Task: estimate the RPBE result for Ge-substituted Co(0001) with 25% Ge in the first atomic layer (remark: the added element's arrangement is assumed).
Answer: first moment of the d-projected DOS of top-layer Co, relative to the Fermi level -1.45 eV